Computed values

r2SCAN with HSE06 band edges gives the Ag(Sn) defect in ordered inverse spinel SnZn2O4 (No. 91) (remark: less sure for a partly filled d or f shell; the host's gap may be too narrow) an E(+/0) - E_VBM of 1.27 eV, an E_CBM - E(+/0) of 2.00 eV, an E(0/-) - E_VBM of 1.90 eV, an E_CBM - E(0/-) of 1.37 eV, an E(-/2-) - E_VBM of 2.95 eV and an E_CBM - E(-/2-) of 0.32 eV. DFT-HSE06 predicts that the Pt(Si) defect in alpha-quartz SiO2 (No. 154) (remark: spin-orbit coupling matters here, and is left out; less sure for a partly filled d or f shell; the host's gap may be too narrow) has an E(+/0) - E_VBM of 1.43 eV, an E_CBM - E(+/0) of 6.39 eV, an E(0/-) - E_VBM of 3.47 eV, an E_CBM - E(0/-) of 4.35 eV, an E(-/2-) - E_VBM of 5.38 eV and an E_CBM - E(-/2-) of 2.44 eV. r2SCAN+rVV10 + SOC gives vanadium on Mo's site beside O on S's site in free-standing monolayer 2H-MoS2 (remark: such values missed their lab check) an E(+/0) - E_VBM of -0.26 eV, an E_CBM - E(+/0) of 1.99 eV, a vacuum-referenced (+1/0) charge transition level of -6.38 eV, an E(0/-) - E_VBM of 0.67 eV, an E_CBM - E(0/-) of 1.06 eV and a vacuum-referenced (0/-1) charge transition level of -5.45 eV. DFT-HSE06 gives a vacancy of Mo in free-standing monolayer MoSSe (Janus 2H) (remark: a charge is only barely stable; such values missed their lab check) an E(-/2-) - E_VBM of 2.05 eV, an E_CBM - E(-/2-) of 0.05 eV and a vacuum-referenced (-1/-2) charge transition level of -4.02 eV. G₀W₀@r2SCAN + r2SCAN relaxation energies predicts that the Cu(i) defect in cubic perovskite TiSrO3 (remark: a lower state may be missing; less sure for a partly filled d or f shell; the host's gap is unsure; not converged with the cell's size; not checked against measurements) has an E(3+/2+) - E_VBM of 0.93 eV and an E(2+/+) - E_VBM of 2.15 eV. G₀W₀@r2SCAN + r2SCAN relaxation energies predicts that the Ru(Ti) defect in anatase TiO2 (remark: less sure for a partly filled d or f shell; the host's gap is unsure; not converged with the cell's size; not checked against measurements) has an E(4+/3+) - E_VBM of 0.41 eV. G₀W₀@r2SCAN + r2SCAN+rVV10 relaxation energies predicts that interstitial Ta in AlSb (F-43m) (remark: a lower state may be missing; spin-orbit coupling matters here, and is left out; less sure for a partly filled d or f shell; not converged with the cell's size; not checked against measurements) has an E(0/-) - E_VBM of 1.52 eV. DD-RSH-CAM gives the Si(i) defect in ordered PbZr0.5Ti0.5O3 (No. 160) (remark: a lower state may be missing; this method missed its lab check) an E(4+/2+) - E_VBM of 3.37 eV and an E_CBM - E(4+/2+) of 1.02 eV.